Simulation summary

DFT (r2SCAN) run on Zr3O (Cmmm) finished: formation energy from the elements = -1.52 eV atom⁻¹
r²SCAN+rVV10 run on Ag2SnTe2Se (Cmc21) finished: maximum electron or hole effective mass over all directions = 1.72 m_0
DFT (r2SCAN) run on ScPdSn (P-62m) finished: atomic volume = 19.4 A^3/atom
DFT (r2SCAN) run on (1 1 1)-oriented Sm2MgPtO6 surface (P21/c) finished: γ_surf = 1.69 J m-2
DFT (r2SCAN) run on LaMgNi2Ge2 (P-3m1) finished: volumetric mass density = 6.68 g/cm^3, formation energy with respect to competing phases = 14 meV per atom, atomisation energy per atom = 4.39 eV atom⁻¹, Fermi-level density of states = 0.63 per eV per atom
DFT (r2SCAN) run on stannite Cu2HgSnSe4 (I-42m) finished: formation energy from the elements = -0.33 eV atom⁻¹
DFT (r2SCAN) run on Rh2MnPb (Fm-3m) finished: imaginary part of the interband dielectric function averaged over 800–2500 nm = 20.6, average C_abs/V of a small sphere in water (λ = 700–1350 nm) = 6.9 μm² per μm³, average C_abs/V of a small sphere in water (λ = 400–700 nm) = 14.9 μm² per μm³
DFT (PBEsol) run on SrZr4Te8 (C2/m) finished: formation energy from the elements = -1.00 eV atom⁻¹